According to HSE06 hybrid DFT, the (10-10) face of hexagonal LaCl3 (film 13.2 angstroms in thickness) has an E_vac − E_CBM of 2.85 eV. According to PBE+D3(BJ), the (101) surface of NaGaSe2 in I4/mcm (4.9 Å film) has an E_vac − E_CBM of 2.55 eV. According to optB88-vdW, a sheet of HfZrSSe2Te has an E_vac − E_CBM of 5.10 eV. According to GGA-PBEsol, the (110) face of chalcopyrite CdGeAs2 (film 4.2 angstroms in thickness) has an E_vac − E_CBM of 4.38 eV. According to GGA-PBEsol, the (010) surface of HfZrO4 in P21/m (5.4 Å film) has an E_vac − E_CBM of 2.79 eV. According to PBE+D3(BJ), a sheet of LuOBiS2 in P4/nmm (thickness of 2 layers) has an E_vac − E_CBM of 4.30 eV. According to PBE+D3(BJ), a sheet of Bi2Sb4Te9 in C2/m (1-layer) has an E_vac − E_CBM of 4.20 eV. According to HSE06@PBE, the (110) face of cubic AlP (film 5.8 angstroms in thickness) has an E_vac − E_CBM of 4.93 eV. At the r²SCAN+D3(BJ) level, the (11-20) face of InGaPAs in P3m1 (film 8.3 angstroms in thickness) shows an E_vac − E_CBM of 3.79 eV. When SnS2 (P-3m1) is measured, the electron affinity is 4.24 eV. According to HSE06@PBE, a sheet of 2H-SnS2 in P-3m1 (thickness of 4 layers) has an E_vac − E_CBM of 4.97 eV. At the HSE06@PBE level, a sheet of Ga6Te3Se2S (remark: doubtful) shows an E_vac − E_CBM of 4.19 eV. At the r2SCAN meta-GGA level, the (110) surface of YScN2 in P4/mmm (21.3 Å film) shows an E_vac − E_CBM of 2.94 eV. According to HSE06@PBE, the (100) face of matlockite-type BaFCl in P4/nmm (film 6.6 angstroms in thickness) has an E_vac − E_CBM of 1.03 eV. According to DFT-LDA, the (010) face of ordered LiCl0.75Br0.25 in C2/m (film 9.1 angstroms in thickness) has an E_vac − E_CBM of 2.01 eV. According to DFT-LDA, the (11-20) face of ordered ZnSe0.8Te0.2 in R3m (film 4.0 angstroms in thickness) has an E_vac − E_CBM of 3.48 eV. According to PBE0, the (010) face of TiGeO4 in Cmmm (film 9.6 angstroms in thickness) has an E_vac − E_CBM of 5.93 eV.